Simulation summary

r2SCAN+rVV10 gives the etch step CF4(g) → CF3 (on 1 Au) + F (on 3 Au) (CF4 breaking its C-F bond) on clean Au(111) (periodic surface cell, 1.16 nm² in area) (remark: not checked against measurements) a ΔE_ads before reaction (negative if bound) of -0.24 eV and a reaction energy with the separated reactants as the zero of energy of 1.05 eV.
PBEsol on HSE06 geometries predicts that C on Si's site next to N on C's site in 4H-SiC [P63mc] (4H polytype, charge 0, spin 1/2, on the hexagonal site of C and the quasi-cubic site of Si, about Cs symmetry, nucleus: N with 3 Si at 1.77 Å, part of the defect, 2.76 Å from the atom with the most spin) has an isotropic hyperfine parameter A_iso of ¹⁴N of 9.10 MHz, a ¹⁴N anisotropic hyperfine constant b (A∥ = a + 2b) of 1.02 MHz, a CQ(¹⁴N) of -2.20 MHz and a spin density integrated over the atom's Voronoi cell of 0.023 electrons.
DD-PBE0 on HSE06 geometries gives a beryllium–sulfur defect pair (BeGa–SO) in monoclinic gallium sesquioxide (charge 0, spin 1/2, on the Ga site with 4 O at a mean 1.84 Å and the O site with 3 Ga at a mean 1.91 Å, about Cs symmetry, nucleus: O with 3 Ga at 1.84 to 1.95 Å, 2.89 Å from the atom with the most spin, mean of 2 alike) (remark: this charge is never the stable one) an isotropic ¹⁷O HFCC of -14.3 MHz, an A_dip(¹⁷O) (A∥ = A_iso + 2A_dip) of -6.74 MHz, a ¹⁷O quadrupole coupling constant of 5.29 MHz and a spin density integrated over the atom's Voronoi cell of 0.040 electrons.
LAK on r2SCAN geometries predicts that an O atom (bonded to 4 Zn; 3.22 Å from the defect) at interstitial H (charge -1; as a hydroxyl; nearest metals Zn at 2.4 Å, Zn at 2.5 Å, Zn at 2.7 Å, Zn at 2.8 Å and In at 2.8 Å) in a-In-Zn-O (cation ratio In:Zn = 1:5) (remark: such values missed their lab check; a learned potential made the glass; it may ionize in a larger cell; metals trap two of the electrons, and in HSE06 such forms are almost never as stable as charge +1; includes a lasting rearrangement of the glass) has a nuclear quadrupole coupling constant C_Q of ¹⁷O of 2.59 MHz.
ωB97X-D3(BJ) predicts that MoO₂Br₂ + In(CH₃)₃ → MoO₂(CH₃)Br + In(CH₃)₂Br (gas-phase ligand exchange) has a molar reaction entropy ΔrS at T = 298 K and p = 1 bar of -0.5 J/(mol K) and a ΣZPE(products) − ΣZPE(reactants) of 2.5 kJ/mol.
HSE06-D3(BJ)//r2SCAN+rVV10 with a ωB97M-V cluster correction predicts that the reaction O-H* + InMe2(dmp) → O-InMe(dmp)* + CH4 (first ligand exchange; dmp = 3-dimethylaminopropyl) on α-cristobalite SiO2(101) with 4.9 single silanols per nm² (1.63 nm² cell) (remark: not checked against measurements) has a ΔE_ads of the pre-reaction complex (negative when bound) of -0.88 eV, a reaction energy with reactants and products at infinite separation of -1.74 eV and a ΔE_rxn from separated reactants to products still adsorbed on the surface of -1.44 eV.
optB88-vdW on rev-vdW-DF2 geometries gives an ordered monolayer of the carboxylic acid C7H6O2 (R-COOH → RCOO* + ½ H2, R = phenyl) on clean Pd(111) (surface density 5.09 molecules per nm², 2 in each cell) (remark: not checked against measurements; r2SCAN+rVV10's magnetism here may be an artefact; noisy by about 0.05 eV) a work function of the bare surface of 5.59 eV.
r2SCAN+rVV10 gives the band of the Si-H stretch of SiH2 bonded to Cl and Si (2 modes per cell) at the reacting site before the step SiH2Cl* → SiH* + HCl(g) (at two bonded surface atoms (Si-SiH2Cl and Si-H)) on otherwise H-covered Si(110) (1.3 nm² cell) (remark: not checked against measurements) an infrared band strength per cell for out-of-plane polarisation of 3.7 km/mol.
r2SCAN on r2SCAN+rVV10 geometries gives a C atom (bonded to 3 H and Al) of intact adsorbed AlMeCl2 on clean Ru(0001) (adsorption density 0.99 nm⁻²) (remark: at best metastable, as a reacted form is lower) a Bader atomic charge q(C) in the electronic ground state of -0.69 e, a C Bader charge (core-hole state, incl. hole charge) of -1.36 e and a number of electrons gained by the adsorbate on core-hole formation from Bader analysis, which overestimates the charge transfer of 0.52.
r2SCAN on PBEsol geometries gives randomly distributed substitutional Co on Si sites in orthorhombic dicobalt silicide [Pnma, No. 62] (defect site fraction 6.2/100 overall, 19% on Si sites, spin-polarized with FM initial guess) (remark: any ferromagnetism of this host is weak, and may not be real; this functional tends to overestimate metals' moments) a Fermi-level DOS per atom of 0.56 states/(eV atom).
r2SCAN+rVV10 gives the reaction O-H* + TiCl4 → O-TiCl3* + HCl (first ligand exchange) on amorphous Al₂O₃ with 7.2 OH groups per square nanometer (slab model with a 1.11 nm² lateral cell) (remark: one patch of a glass that a learned potential made; other bonds change too) a Ti-O bond length of the newly formed bond in the product of 1.70 angstrom.
r2SCAN on HSE06 geometries predicts that cadmium at a substitutional site (CdGe) in diamond-cubic germanium [Fd3̄m, No. 227] (at the measured lattice, charge -1, spin 1/2, about Cs symmetry, nucleus: Ge with 3 Ge at 2.41 to 2.45 Å and 1 Cd at 2.52 Å, 4.12 Å from the atom with the most spin, mean of 2 alike) (remark: probably depends on the cell's size; sensitive to the k-mesh) has a spin density integrated over the atom's Voronoi cell of 0.037 electrons.
r2SCAN on r2SCAN+rVV10 geometries predicts that a freestanding (010)-oriented antipolar Pbca HfO₂ thin film with a thickness of 6 cation layers (indexing cell: 10.0 × 5.2 × 5.0 Å, adsorbates: none) (remark: not checked against measurements; it may have no barrier to the lower form; only metastable) has a surface energy (mean of both faces) of 2.0 J/m2, a ΔE vs. bulk monoclinic (P21/c) of 554.8 meV per cation and an absolute vacuum-level difference between the two surfaces of 0.00 eV.
HSE06 + one-dimensional multiphonon theory gives phosphorus incorporated on the nitrogen sublattice (PN) in wurtzite aluminium nitride (μ_tot(q = +2) = 0 μB, μ_tot(q = +1) = 1 μB, q = +2 in a metastable atomic configuration) (remark: a lower electronic state was found; one vibration describes it poorly; such values missed their lab check badly, and real capture can be far faster) a direct multiphonon-emission cross section for valence-band hole capture at 300 K, q = +1 of 8.6e-21 cm², a direct multiphonon-emission cross section for valence-band hole capture at 450 K, q = +1 of 7.1e-19 cm², a direct multiphonon rate coefficient for hole capture at T = 300 K into the defect with initial charge q = +1 of 8e-14 cm³/s and an Ea of the hole-capture cross-section σp(T) around 300 K (initial charge state q = +1) of 0.34 eV.
one-shot HSE06 on r2SCAN+rVV10 orbitals and geometries gives a Pbcn Hf₀.₅Zr₀.₅O₂ (011) slab in vacuum (8 cation layers) (hkl relative to a 4.9 Å × 5.7 Å × 5.2 Å cell, alternating Hf and Zr cation planes, each surface covered with 2 H₂O per 38 Å² cell) (remark: the same calculation in r2SCAN+rVV10 missed its lab check; it may have no barrier to the lower form; only metastable) a surface energy (mean of both faces, relative to the crystal and free H2O at 0 K) of 0.4 J/m2 and an integral adsorption energy per H₂O, starting from the uncovered film (negative for exothermic uptake) of -1.467 eV.
r2SCAN-D4/SMD//B3LYP-D4 with no outer waters predicts that the aqueous conversion of [Ga(C10H13N2O8)(H2O)] (octahedral, singlet, ligand bound by 2 amine N and 3 carboxyl O, protonated at carboxyl O) to [Ga(C10H13N2O8)] (octahedral, singlet, ligand bound by 2 amine N and 4 carboxyl O, protonated at carboxyl O) (balanced by liquid water; ligand, in any protonation state: ethylenediaminetetraacetate) (remark: not checked against measurements) has a ΔG° at 25 °C of 3.3 kJ/mol.
r2SCAN + harmonic transition-state theory gives an O vacancy near the interface of HfO₂/SiO₂ on Si(110) (4.8 Å into the amorphous HfO2 from interface 2, the first interface of SiO2 with HfO2, total charge +1, reaction: H in the O vacancy → the vacancy + H on a nearby anion) (remark: one path at one site in one model; only H's modes are counted; no tunnelling; not checked against measurements) a deuterium kinetic isotope effect (kH/kD) on the forward rate constant at 125 °C of 1.5 and a deuterium kinetic isotope effect (kH/kD) on the forward rate constant at 400 °C of 1.5.
RPBE//r2SCAN+rVV10 gives the reaction Mn(OH)* + Cl* → Mn vacancy + MnCl(OH)(g) at a top Mn atom (originally bonded to 5 Cl) on MnCl₂ surface with (101̄4) orientation (periodic surface cell, 1.58 nm² in area) (remark: not checked against measurements) an etch product desorption energy of 1.55 eV.
PBEsol predicts that the band of the bend of OH bonded to Ga (one mode per cell) at the reacting site after the step O-H* + Si(OEt)4 → O-Si(OEt)3* + EtOH on amorphous InGaZnO₄ slab bearing 6.9 OH per square nanometer of surface (computational cell 1.2 nm² in area) (remark: not checked against measurements; one small patch, and a learned potential made the glass; the product may have lower forms) has an infrared band strength per cell for out-of-plane polarisation of 16 km/mol.
r2SCAN gives B at an Hf site in a-Hf₄₁Si₁₁N₄₈ (average over sites) (remark: not checked against measurements; a learned potential made the glass) an E_sub with μ_B and μ_Hf set to the bulk elements of 3.04 eV.
PBEsol predicts that the Si→Al substitution at the coincident-site-lattice interface of C54 TiSi₂(001) and 2H (wurtzite) AlN(0001̄) with N termination (a single solute atom per 0.79 nm², 4:9 in-plane cell ratio, misoriented by 0.1°, AlN strained 2.5%/1.9%, shortest axis taken as a and longest as c) (remark: not checked against measurements; an idealized interface, with no sites tried inside the AlN) has a minimum segregation energy over all sites, relative to a substitutional site in bulk TiSi₂ (negative if bound) of -0.86 eV.
PBEsol gives Zr diffusion in bulk fcc Cu (remark: the same calculation in r2SCAN missed its lab check) an energy of substitutional Zr relative to the lowest-energy Zr configuration there of 0.00 eV and an energy of the Zr_Cu–V_Cu pair relative to the most stable Zr state there of 0.96 eV.
RPBE at r2SCAN's lattice gives a vacancy–hydrogen defect pair (Va_Sn–Hᵢ) in alpha-tin(II) oxide [P4/nmm, No. 129] (charge -1, C1 but nearly Cs symmetry, local vibrational mode: the 3rd highest of 3, a bend or wag of H across its bond to O) a harmonic frequency ω of 679 cm⁻¹.
PBEsol on HSE06 geometries predicts that technetium incorporated on the titanium sublattice (TcTi) in tetragonal strontium titanium trioxide (charge +2, spin 1/2, about C1 symmetry, nucleus: O with 1 Tc at 1.87 Å, 1 Ti at 2.13 Å and 2 Sr at 2.73 to 2.75 Å, 1.87 Å from the atom with the most spin) (remark: some of the distortion may be the host's own) has an isotropic ¹⁷O HFCC of -1.71 MHz, an A_dip(¹⁷O) (A∥ = A_iso + 2A_dip) of -15.6 MHz and a spin density integrated over the atom's Voronoi cell of 0.103 electrons.
r2SCAN+rVV10 gives a wurtzite Zn₀.₆₇Mg₀.₃₃O(0001) film sandwiched between two Mo(110) electrodes under short-circuit boundary conditions (8 cation planes thick, ordered alloy with zigzag chains of the rarer cation, bcc Mo strained to fit the film, single domain, planes counted from the interface that the polarization points away from) (remark: not checked against measurements; the electrode is strained by up to 5.3%; an interface reacted) a DOS(EF) of cation plane 1 of 0.039 per eV per cation, a DOS(EF) of cation plane 2 of 0.0090 per eV per cation, a DOS(EF) of cation plane 3 of 0.0079 per eV per cation, a DOS(EF) of cation plane 4 of 0.0066 per eV per cation, a DOS(EF) of cation plane 5 of 0.0046 per eV per cation and a DOS(EF) of cation plane 6 of 0.0032 per eV per cation.
r2SCAN ΔSCF on r2SCAN+rVV10 geometries predicts that a Ti atom (in Cl2HOTi; bonded to O and 2 Cl, and to 2 O of the surface) of the adsorbed product of the step O-TiCl3* + H2O → O-TiCl2(OH)* + HCl (earlier: TiCl4 binds at O-H and loses Cl as HCl) on hydroxylated anatase TiO2(001), with 4.7 terminal OH per nm² (coverage 0.78 per nm²) (remark: not checked against measurements; the real surface's full reconstruction is left out; the product may have lower forms; less sure for a transition metal in a compound) has a Ti 2p3/2 chemical shift referenced to the titanium atom bonded to 4 Cl in the free TiCl₄ molecule of -1.62 eV and a Ti 2p3/2 binding-energy shift excluding final-state relaxation, relative to Ti coordinated to 4 Cl in gaseous TiCl₄ of -0.42 eV.
PBEsol on HSE06 geometries predicts that F on O's site next to Hf on La's site in hexagonal La2O3 [P-3m1] (charge -1, spin 1/2, on the O site with 6 La at a mean 2.73 Å, about C1 symmetry, nucleus: La with 7 O at 2.39 to 2.99 Å, 3.75 Å from the atom with the most spin) (remark: the cell is far too small for this state) has a spin density integrated over the atom's Voronoi cell of 0.104 electrons.
r2SCAN+rVV10//rev-vdW-DF2 gives the dissociation of adsorbed N₂H₄ into adsorbed NH₂NH and H on N(CH₃)₂-precovered Mo(110) (2.7 N(CH₃)₂ per nm²) (slab area 1.12 × 10⁻¹⁴ cm² per cell) (remark: the same calculation in rev-vdW-DF2 missed its lab check on clean surfaces' barriers) an energy barrier for the surface reaction from the adsorbed initial state of 0.39 eV, an activation barrier for the back reaction starting from separately adsorbed products of 1.97 eV and a ΔΔE_TS (covered − clean, each vs. gas phase) of 0.23 eV.
rev-vdW-DF2 predicts that the transition state of B penetration into the ferromagnetic Ni(111) surface (2.1 × 10¹⁴ B atoms/cm², between the preferred adsorption site and the preferred site up to 2.15 Å below the surface) has a ν⊥(B) (lower of two modes perpendicular to the path, fixed host) of 303 cm⁻¹ and a higher frequency of the two B modes orthogonal to the reaction coordinate in a rigid host of 840 cm⁻¹.
r2SCAN gives the N_O defect in a-In-Ga-Zn-O with a cation ratio of In:Ga:Zn = 2:3:1 (charge +1, as N bonded to an O, with O bonded to Ga at 1.92 Å, Ga at 2.35 Å, and N bonded to Ga at 1.89 Å, Ga at 1.95 Å, In at 2.30 Å) (remark: a learned potential made the glass) an O–N bond length of 1.505 angstrom, a highest local vibrational mode frequency of the defect (harmonic, frozen host) of 829 cm⁻¹, a Bader charge q_Bader of that O of -0.91 e and a Bader charge q_Bader of that N of -0.93 e.
HSE06 on r2SCAN geometries gives an extra Co atom in amorphous Y2Si2O7 (charge 0, mean over cells) (remark: not checked against measurements; a learned potential made the glass) a migration barrier over 10 Å from the lowest-energy site of 1.58 eV.
r2SCAN with semicore states predicts that a Zn atom (bonded to 4 O at 1.92 to 2.03 Å) (the highest in coupling of 3 such) in a-In-Zn-O (cation ratio In:Zn = 1:1) (pristine structure from quench run 7) (remark: such values missed their lab check; a learned potential made the glass) has a ⁶⁷Zn NMR quadrupolar coupling parameter C_Q of 20.9 MHz.